DFT results

trigonal Au3In2 (P-3m1, No. 164); PET-OMat-S (machine-learned potential); formation energy: -0.19 eV/atom
monoclinic NaH3NBr (P2_1, No. 4); PBEsol; density: 2.041 g/cm³; mean distance to the nearest neighbour: 1.517 Å; lattice constant a: 4.408 Å; lattice constant b: 6.319 Å; lattice constant c: 7.317 Å; β of the conventional cell: 106.8 °